Within derived from Boltzmann transport at a constant relaxation time (r2SCAN's bands fitted to HSE06's, with spin-orbit coupling), and from Boltzmann transport with scattering in proportion to the density of states (r2SCAN's bands fitted to HSE06's, with spin-orbit coupling), zincblende zinc polonide is found to have a Seebeck coefficient without doping at 300 K on which both models agree of -67 μV/K.

ZrMoTeSeS2 (P-3m1) (temperature: 300, bands: hse06) was studied in derived from Boltzmann transport at a constant relaxation time (r2SCAN's bands fitted to HSE06's, with spin-orbit coupling), and from Boltzmann transport with scattering in proportion to the density of states (r2SCAN's bands fitted to HSE06's, with spin-orbit coupling), where its Seebeck coefficient without doping at 300 K on which both models agree equals -12 μV/K.

BiCuTeSe (R3m) (temperature: 300, bands: hse06) was studied in derived from Boltzmann transport at a constant relaxation time (r2SCAN's bands fitted to HSE06's, with spin-orbit coupling), and from Boltzmann transport with scattering in proportion to the density of states (r2SCAN's bands fitted to HSE06's, with spin-orbit coupling), where its Seebeck coefficient without doping at 300 K on which both models agree equals -108 μV/K.

Hf4Te3Se5 (Pm) (temperature: 300, bands: hse06) was studied in derived from Boltzmann transport at a constant relaxation time (r2SCAN's bands fitted to HSE06's, with spin-orbit coupling), and from Boltzmann transport with scattering in proportion to the density of states (r2SCAN's bands fitted to HSE06's, with spin-orbit coupling), where its Seebeck coefficient without doping at 300 K on which both models agree equals 183 μV/K.

Within derived from Boltzmann transport at a constant relaxation time (r2SCAN's bands fitted to HSE06's, with spin-orbit coupling), and from Boltzmann transport with scattering in proportion to the density of states (r2SCAN's bands fitted to HSE06's, with spin-orbit coupling), Cu2HgSnTe4 (copper mercury tin telluride) (I-4) is found to have a Seebeck coefficient without doping at 300 K on which both models agree of -158 μV/K.

Within derived from Boltzmann transport at a constant relaxation time (r2SCAN's bands fitted to HSE06's, with spin-orbit coupling), and from Boltzmann transport with scattering in proportion to the density of states (r2SCAN's bands fitted to HSE06's, with spin-orbit coupling), Sr3Bi2O (strontium bismuth oxide) (Pbam) (temperature: 300, bands: hse06) is found to have a Seebeck coefficient without doping at 300 K on which both models agree of 0.0 μV/K.

Within derived from Boltzmann transport at a constant relaxation time (r2SCAN's bands fitted to HSE06's, with spin-orbit coupling), and from Boltzmann transport with scattering in proportion to the density of states (r2SCAN's bands fitted to HSE06's, with spin-orbit coupling), Si7C (P-43m) is found to have a Seebeck coefficient without doping at 300 K on which both models agree of -44 μV/K.

HfMoTe2Se2 (P-3m1) (temperature: 300, bands: hse06) was studied in derived from Boltzmann transport at a constant relaxation time (r2SCAN's bands fitted to HSE06's, with spin-orbit coupling), and from Boltzmann transport with scattering in proportion to the density of states (r2SCAN's bands fitted to HSE06's, with spin-orbit coupling), where its Seebeck coefficient without doping at 300 K on which both models agree equals -88 μV/K.

AgCuHgGeTe4 (I-4) (temperature: 300, bands: hse06) was studied in derived from Boltzmann transport at a constant relaxation time (r2SCAN's bands fitted to HSE06's, with spin-orbit coupling), and from Boltzmann transport with scattering in proportion to the density of states (r2SCAN's bands fitted to HSE06's, with spin-orbit coupling), where its Seebeck coefficient without doping at 300 K on which both models agree equals -105 μV/K.